Crystal	Space group	Case	Method	Shortest Pd–Si separation, defect charge 0 [Å]
GeSi3	P-4m2	Pd_i, alloy with an ordered atomic arrangement	HSE06	2.42